First-principles data

When the lanthanum osmium carbide La7Os4C9 (space group C2/m) (structure optimized with r2SCAN, axes chosen so that a > c > b) is calculated with PBEsol + Boltzmann transport with a constant mean free path (remark: the same calculation in r2SCAN missed its lab check), the 295 K Hall concentration (unsigned, from the mean Hall coefficient) is 0.529 ×10²² cm⁻³ and the ratio of Hall mobility to mean free path (in nm) at 295 K is 2.33 cm²/(V s).

We ran PBEsol on rutile TiO2 with 2 Ti replaced by Er and 1 oxygen vacancy in a supercell of 16 formula units (most stable of the configurations tested, unstressed P1 structure, axes as in ideal rutile with a ≤ b) (remark: not checked against measurements; the rutile cell can't hold a distortion that may lower it) and found that its lattice constant a is 4.637 Å, its cell length b is 4.657 Å, its unit-cell edge length c is 3.028 Å, its formula unit volume V_fu is 32.66 Å3 and its largest deviation of α, β or γ from 90° is 2.9 deg.

When Al_Sc at the Al3Sc(111)//Ti(0001) CSL interface (one antisite defect in every 0.87 nm², 1:4 surface cells coincident, 0° twist, Ti lattice strained by -1.6% and -1.6%) is calculated with r²SCAN (remark: not checked against measurements; an idealized interface, with no sites tried inside the Ti; the conductor would break within itself first), the free-surface segregation energy from a substitutional site in bulk Al3Sc (negative if bound) (antisite atom on the Ti fracture surface) is -0.12 eV.

We ran HSE06 ΔSCF on r²SCAN geometries on amorphous InGaZnO_x (In/Ga/Zn molar ratio 2/1/1) (pristine structure from quench run 6) (remark: such values missed their lab check; a learned potential made the glass) and found that its change in mean BE(O 1s) − mean BE(In 3d) vs. crystalline In2O3 is 0.07 eV, its Δ[E_B(O 1s) − E_B(Ga 2p)] (mean binding energies, relative to crystalline β-Ga2O3) is -0.34 eV and its change in mean BE(O 1s) − mean BE(Zn 2p) vs. crystalline ZnO is -0.48 eV.

We ran HSE06 (partly with r²SCAN force constants) + T-matrix and Boltzmann transport on Pd on Al's site in wurtzite AlN (space group P63mc) (neutral, 3 unpaired electrons, 1e20 defects/cm³) (remark: the same calculation in r2SCAN missed its lab check; leaves out scattering by the defect's spin or reorientation) and found that its mean rate of pure mass-difference scattering of phonons by defects at 2 THz is 1.4 ns⁻¹, its mean rate of pure mass-difference scattering of phonons by defects at 3 THz is 11 ns⁻¹, its mean rate of pure mass-difference scattering of phonons by defects at 4 THz is 88 ns⁻¹, its mean rate of pure mass-difference scattering of phonons by defects at 6 THz is 170 ns⁻¹, its mean rate of pure mass-difference scattering of phonons by defects at 8 THz is 60 ns⁻¹ and its mean rate of pure mass-difference scattering of phonons by defects at 12 THz is 67 ns⁻¹.

We ran HISS on O vacancy with added H near the amorphous Al2O3/amorphous InGaZnO4 interface (1.5 Å from interface 1 on the amorphous InGaZnO4 side) (remark: one site in one model; the carrier is trapped on other atoms nearby; not checked against measurements) and found that its dissociation energy for release of a free H atom, defect charge q = +1 in both initial and final states is 3.39 eV and its E_bind of H (isolated-atom reference, positive = stable against loss of the atom), E_F at the amorphous InGaZnO4 CBM is 3.02 eV.

We ran r²SCAN ΔSCF on N on Ge's site in diamond-cubic Ge (space group Fd-3m) (at the measured lattice, charge -1, atom: Ge with 3 Ge at 2.46 to 2.47 Å and 1 N at 3.05 Å, 3.1 Å from the defect) (remark: such values missed their lab check; one k-point can split like atoms by about 0.3 eV) and found that its Ge 2p core-level shift relative to the perfect crystal is -1.07 eV, its initial-state contribution to the Ge 2p core-level shift relative to the perfect crystal is -1.02 eV and its final-state relaxation contribution to the Ge 2p BE shift from the perfect-lattice value is -0.05 eV.

We ran PBEsol ΔSCF on r²SCAN geometries on a fluorine-for-carbon substitution in 4H-silicon carbide (4H polytype, charge +1, on the C site with 4 Si at 1.89 Å, atom: C with 4 Si at 1.86 to 1.91 Å, 3.2 Å from the defect) (remark: such values missed their lab check) and found that its C 1s BE shift referenced to the same crystallographic site in the pristine host is 0.75 eV and its C 1s binding energy minus its site-averaged value in the defect-free lattice is 0.72 eV.